{"compound": "magnesium metasilicate (MgSiO3)", "space_group": "C2/m", "system": "(100) surface, 6.3 Å film", "method": "rigid-ion Morse (force field)", "surface energy σ [J m-2]": 0.87}
{"compound": "W-Re compound W3Re", "space_group": "Immm", "system": "(010) surface, 6.6 Å film", "method": "EAM (force field)", "surface energy σ [J m-2]": 2.29}
{"compound": "WC-type MoN", "space_group": "P-6m2", "system": "(11-20) surface, 5.7 Å film", "method": "PBE", "remark": "doubtful: it includes the strain energy of another functional's geometry", "surface energy σ [J m-2]": 1.84}
{"compound": "ordered Sn0.5Ge0.5O2(100) surface", "space_group": "Pmn21", "system": "9.3 Å film", "method": "PBE", "surface energy σ [J m-2]": 1.45}